PZO (P2_1/c), neutral O vacancy (next to 3 Zr), 40-atom simulation cell, with respect to the elemental phases by MS-B86bl (remark: doubtful: it includes the strain energy of another functional's geometry) → E_f 5.8 eV
MoZn3 (Pm-3m), neutral C interstitial, 32-atom supercell, Zn-rich conditions by HSE06 hybrid DFT (remark: doubtful: it includes the strain energy of another functional's geometry) → E_f 1.8 eV